Calculated properties

A Cl atom (bonded to P) of intact adsorbed PCl3 on (-111)-oriented monoclinic HfO₂ after surface hydroxylation (2.3 × 10¹⁴ terminal and 2.3 × 10¹⁴ bridging OH groups/cm²) (adsorbate coverage of 0.76 per nm²) was studied in r2SCAN ΔSCF on r2SCAN+rVV10 geometries (remark: its lab check passed, but had no case like this; at best metastable, as a reacted form is lower), where its E_B(Cl 2p3/2) (adsorbate-free surface E_vac = 0, calibrated to one experimental line) equals 205.25 eV. A Cl atom (in Cl2HSi; bonded to Si) of reacted SiHCl3 (split into Cl2HSi (on N and Si) and Cl (on Si)) on bare (0001)-oriented β-Si₃N₄ surface (adsorbate coverage of 0.67 per nm²) was studied in r2SCAN ΔSCF on r2SCAN+rVV10 geometries (remark: its lab check passed, but had no case like this; the surface is metastable, as it has a lower form; other products may be lower), where its E_B(Cl 2p3/2) (adsorbate-free surface E_vac = 0, calibrated to one experimental line) equals 206.05 eV. Within r2SCAN ΔSCF on r2SCAN+rVV10 geometries, a Cl atom (in CH3AlClO3; bonded to Al; accepting an H bond from O) of the adsorbed product of the step O-AlMeCl* + O3 → O-AlCl(OOOMe)* (earlier: AlMe2Cl monomer binds at O-H and loses Me as CH4) on α-Al₂O₃ (0001) (hydroxylated, bridging OH: 15.3 nm⁻²) (adsorbate coverage of 0.73 per nm²) (remark: its lab check passed, but had no case like this; the product may have lower forms) is found to have an E_B(Cl 2p3/2) (adsorbate-free surface E_vac = 0, calibrated to one experimental line) of 202.43 eV.